DFT results

When neutral antisite Ag on the Cu sublattice (site 6 of 6) in AuAg3Cu8Sn4 [Cm] (32-atom simulation cell) is calculated with DFT-r2SCAN, the mean outward displacement of first-shell atoms from the defect site is 0.047 Å and the max. displacement of host atoms is 0.140 Å.
When As substituting for S in cinnabar (HgS) [P3221] (1 in 12) is calculated with DFT-HSE06, the calculated energy gap between occupied and unoccupied states is 1.143 eV, the total spin moment m_s of the cell is 1 μ_B and the largest local magnetic moment (spin contribution) is 0.353 μ_B.
We ran PET-MAD-S 1.6 (machine-learned potential) on NbVB4 [Immm] and found that its bulk modulus is 221 GPa.
When SnGeSe2 [Pmn21] is calculated with DFT (LDA), the arithmetic mean of the Voigt and Reuss shear moduli is 23.31 GPa, the modulus of elasticity (Hill average) is 58.33 GPa and the ν_VRH is 0.251.
When a neutral Be-site vacancy (site 5 of 5) in Be5ZnO6 [Cm] (36-atom simulation cell) is calculated with DFT-PBEsol (remark: doubtful: the moment doesn't fit the electron count, so bands are partly filled on this k-mesh), the total spin moment m_s of the cell is 1.529 μ_B and the largest local magnetic moment (spin contribution) is 0.284 μ_B.
We ran PET-OMat-S (machine-learned potential) on ScAlN2 [Pna21] and found that its mean atomic volume is 12.4 Å3/atom.
When a neutral C interstitial in RuCuAl4 [P4/mmm] (24-atom cell, from the pure elements) is calculated with AM05 (remark: doubtful: it includes the strain energy of another functional's geometry), the E_form is 0.96 eV.
We ran DFT-r2SCAN on neutral antisite Ga on the Sb sublattice (site 5 of 5) in InGa4Sb5 [Cm] (supercell size: 30 atoms, reference: pure elements) (remark: doubtful: it includes the strain energy of another functional's geometry) and found that its E_form is 1.20 eV.
We ran DFT-PBEsol on Mg2Sc2AlGaO8 [Pm] and found that its effective mass of electrons is 0.45 m_e.
When 3C-Ag is calculated with DFT-PBE (remark: doubtful), the average DOS within approximately ±0.4 eV of the Fermi level is 0.255 states/eV per atom.
We ran PBEsol+D3(BJ) on hcp Cu [P63/mmc] and found that its average DOS within approximately ±0.2 eV of the Fermi level is 0.333 states/eV per atom and its mean carrier speed at the Fermi energy is 9.657 10⁵ m/s.
When the neutral O self-interstitial in MgTiTa2O8 [P2] (supercell size: 24 atoms, reference: pure elements) is calculated with SevenNet-0 (machine-learned potential), the E_form is 1.96 eV.
We ran DFT-PBE on the (001) W2MoSi6 surface [Immm] (film thickness 19.4 Å) and found that its average distance from each atom to its closest neighbor is 2.591 Å, its extent of the slab's atomic coordinates along the surface normal is 17.66 Å and its minimum distance between any two atoms is 2.529 Å.
When the (010) Ga2AlN3 surface [Imm2] (film thickness 4.8 Å) is calculated with DFT-PBE, the conduction band minimum below the vacuum level is 4.12 eV.
When In3GaTeSe3 [P3m1] is calculated with SevenNet-l3i5+D3(BJ) (machine-learned potential), the formation energy per atom is -0.41 eV atom⁻¹.
When the (11-20) GaAl2N3 surface [P-3m1] (film thickness 8.7 Å) is calculated with DFT-PBEsol, the E_vac − E_VBM is 4.69 eV.